{"formula": "CdZn2O3", "sg": "I-4m2", "xc": "GGA-PBEsol", "lattice parameter along the a axis [Å]": 3.317, "cell parameter along the c axis [Å]": 14.37, "mass per unit volume [g/cc]": 6.117, "avg. NN distance rNN [Å]": 2.015}